We ran r2SCAN on Ba5O14Sc6 in Cmc2_1 and found that its bulk modulus B0 is 63 GPa. We ran r²SCAN+rVV10 on AgAsCu2Te4 in I-42m and found that its bulk modulus B0 is 56 GPa. When ThBi2 in P4/nmm is calculated with r²SCAN+rVV10, the bulk modulus B0 is 72 GPa. As measured, CaF2 (Pnma) has a bulk modulus of 74.5 GPa (PbCl2 type). When cotunnite-type calcium fluoride is calculated with r2SCAN, the bulk modulus B0 is 85 GPa. We ran r²SCAN+rVV10 on In4MgRh in I4/mcm and found that its bulk modulus B0 is 75 GPa. We ran r2SCAN on AuBeTa in Pnma and found that its bulk modulus B0 is 205 GPa. We ran r2SCAN on Ca2Cu3 in Cmce and found that its bulk modulus B0 is 57 GPa. When Nd2(C4H4O4)2(C2O4)·2H2O in P-1 is calculated with r²SCAN+rVV10, the bulk modulus B0 is 33 GPa. When CIn32P31 in P-43m is calculated with r²SCAN+rVV10, the bulk modulus B0 is 71 GPa. When Mg3MnNi3O8 in C2/m is calculated with r²SCAN+U, the bulk modulus B0 is 168 GPa. When AgTa2Te4 in Pm is calculated with r²SCAN+rVV10, the bulk modulus B0 is 59 GPa. When PbFCl-type strontium fluoroiodide is calculated with r²SCAN+rVV10, the bulk modulus B0 is 25 GPa.